Simulation summary

We ran HSEsol on the Y₄Zn₃Sn(101̄0) surface (R3̄m, no. 166) (4.4 Å slab) and found that its work function is 3.32 eV.

We ran HSE12s on an antimony substitutional on aluminum (SbAl) in CsCl-type ruthenium aluminide (12.5% Sb-doped) (remark: doubtful) and found that its density of states within about 0.4 eV of the Fermi level is 0.429 states/eV per atom.

When a tungsten substitutional on bismuth (WBi) in Cu₂InBi₂Se₂O₄ (I4/mmm, no. 139) (site fraction 1/8) is calculated with rVV10, the substitution energy is -0.54 eV.

We ran mTASK on an isolated sheet of Pt₃SeS₅ (Cm, no. 8) (1L) (remark: doubtful) and found that its mean electron effective mass is 0.63 electron masses.

When the (11-20) surface of K2MgCoH6 (P-3m1) (8.6 Å film) is calculated with HSE06, the calculated band gap is 0.00 eV.

We ran LDA on a silver substitutional on palladium (AgPd) (site 4 of 4) in YPd₉In₂ (P4/mmm, no. 123) (site fraction 1/18) and found that its density of states within about 0.4 eV of the Fermi level is 0.605 states/eV per atom.

We ran EV93 on Fe₈Ir (C2/m, no. 12) and found that its net magnetic moment is 2.26 μB per atom.

When ZrSn₃S₄Se₄ (C2/m, no. 12) is calculated with r2SCAN, the lattice constant a is 13.08 Å, the lattice constant b is 7.506 Å, the lattice constant c is 7.694 Å and the β of the conventional cell is 125.9 °.

We ran r2SCAN+SOC on a neutral antimony monovacancy (VSb) in Sc₆IrSb₂ (P31m, no. 157) (27-atom cell, chemical potentials of the pure elements) (remark: doubtful: it includes the strain energy of another functional's geometry) and found that its formation energy is 3.88 eV.

We ran B3PW91 on Cu substituting for Cd (next to 3 S and 1 Se) in MgCd3S3Se (P1) (1 in 12) and found that its net spin moment of the cell is 1 μB and its largest spin moment on one atom is 0.411 μB.

When a gallium substitutional on gold (GaAu) in HfAuAg (P4/nmm, no. 129) (site fraction 1/8) is calculated with HSE06, the density of states within about 0.4 eV of the Fermi level is 0.343 states/eV per atom.

When a silicon substitutional on arsenic (SiAs) (site 1 of 2) in TaNbAsP (Cc, no. 9) (site fraction 1/8) is calculated with r2SCAN+SOC (remark: doubtful: it includes the strain energy of another functional's geometry), the substitution energy is 1.00 eV.

When the In₃Al₂Sb₅(112̄0) surface (R3m, no. 160) (6.8 Å slab) is calculated with HSE06, the calculated band gap is 0.68 eV.

When ScVO4 (Cmcm) is calculated with r2SCAN, the mean electron effective mass is 1.17 electron masses.

We ran r2SCAN+SOC on ScBi₂S₄Cl (C2/m, no. 12) and found that its calculated widest gap near the Fermi level is 1.624 eV and its calculated gap between filled and empty levels is 1.624 eV.

We ran SG4 on a neutral Xe interstitial in Ca2Y3S6 (C2/m) (33-atom cell, from the pure elements) (remark: doubtful: it includes the strain energy of another functional's geometry) and found that its formation energy is 3.16 eV.